First-principles data

compound; symmetry; functional; remark; formation energy [eV/atom]
WTaAs3; No. 12; vdW-DF3-opt1; doubtful: it includes the strain energy of another functional's geometry; -0.20
VGa2Al8; No. 2; HSE06; doubtful: it includes the strain energy of another functional's geometry; -0.06
SrTe3; No. 113; PET-OMat-S (machine-learned potential); -; -0.79
Sn3AsTe2; No. 12; r²SCAN; doubtful: it includes the strain energy of another functional's geometry; -0.15
CaHgBr2; No. 166; PET-OMat-S (machine-learned potential); -; -1.63
Mg2ZnO3; No. 65; LDA; doubtful: it includes the strain energy of another functional's geometry; -2.63
In2AlGaSSe3; No. 6; r2SCAN+D3(BJ); -; -0.74
CoNiCu2; No. 166; TM; doubtful: it includes the strain energy of another functional's geometry; 0.07
SnGeS4; No. 82; LDA; doubtful: it relaxed to a cell whose proportions differ from the given one's by over 8%; -0.39
Sc2Cu2In; P4/mbm; BEEF-vdW; doubtful: it includes the strain energy of another functional's geometry; -0.35
ZrP2O7; Pnnm; r²SCAN; -; -2.84
Bi2Sb2SeTe5; P2/m; r2SCAN+D4; -; -0.23